GdMnO<sub>3</sub> (gadolinium manganite) (Pnma, orthorhombic)
functional: r2SCAN
E<sub>f</sub>: -2.98 eV per atom

CaGa (Cmcm)
functional: r2SCAN
E<sub>f</sub>: -0.54 eV per atom

Li<sub>2</sub>CdSiTe<sub>4</sub> (I-42m, tetragonal)
functional: HSE06+D3
E<sub>f</sub>: -0.59 eV per atom

SrRu<sub>2</sub>P<sub>2</sub> (I4/mmm, tetragonal)
functional: r2SCAN
E<sub>f</sub>: -1.04 eV per atom

K2Ge2Si2O7 (P-3m1)
functional: r2SCAN
E<sub>f</sub>: -2.38 eV per atom

In<sub>2</sub>BiSe (R-3m, rhombohedral)
functional: r2SCAN+rVV10
E<sub>f</sub>: -0.25 eV per atom

NbRu<sub>2</sub>Zn (P4/mmm, tetragonal)
functional: r2SCAN
E<sub>f</sub>: -0.32 eV per atom

Sr5Sn2Bi (I4/mcm)
functional: r2SCAN
E<sub>f</sub>: -0.88 eV per atom

Ca<sub>2</sub>SnSe<sub>4</sub> (Cmmm, orthorhombic)
functional: HSEsol
E<sub>f</sub>: -1.42 eV per atom

MgAl<sub>2</sub>Se<sub>4</sub> (R-3m, rhombohedral)
functional: r2SCAN
E<sub>f</sub>: -1.14 eV per atom

Mo15Se19 (R-3c)
functional: r2SCAN
E<sub>f</sub>: -0.58 eV per atom

Mg<sub>2</sub>Ti<sub>5</sub>C<sub>3</sub> (R-3m, rhombohedral)
functional: r2SCAN
E<sub>f</sub>: -0.65 eV per atom

HfMn<sub>3</sub>Pd<sub>12</sub> (P4/mmm, tetragonal)
functional: r2SCAN
E<sub>f</sub>: -0.50 eV per atom

CrNi<sub>6</sub>Sn (P-6m2, hexagonal)
functional: r2SCAN
E<sub>f</sub>: -0.01 eV per atom

CaPd<sub>5</sub>Ge<sub>2</sub> (I4/mmm, tetragonal)
functional: r2SCAN
E<sub>f</sub>: -0.47 eV per atom

NaMnCrF<sub>6</sub> (P321, trigonal)
functional: r2SCAN+U
E<sub>f</sub>: -3.05 eV per atom

Zn3ScGaO6 (R3m)
functional: HSE06
E<sub>f</sub>: -2.13 eV per atom

CaNiIr (Imma)
functional: r2SCAN
E<sub>f</sub>: -0.40 eV per atom

NiZr<sub>12</sub>Sn<sub>3</sub>O<sub>32</sub> (I-42m, tetragonal), non-spin-polarized
functional: r2SCAN
E<sub>f</sub>: -3.11 eV per atom

SrMg<sub>2</sub>Bi<sub>2</sub> (P-3m1, trigonal)
functional: HSE06
E<sub>f</sub>: -0.73 eV per atom

NdIrBr (R-3m, rhombohedral)
functional: rev-vdW-DF2
E<sub>f</sub>: -1.25 eV per atom

KNa2GdI6 (C2)
functional: r2SCAN+rVV10
E<sub>f</sub>: -1.55 eV per atom

V<sub>5</sub>C<sub>2</sub> (C2/c, monoclinic)
functional: r2SCAN
E<sub>f</sub>: -0.45 eV per atom

RuVTe3 (P21/m)
functional: r2SCAN+rVV10
E<sub>f</sub>: -0.24 eV per atom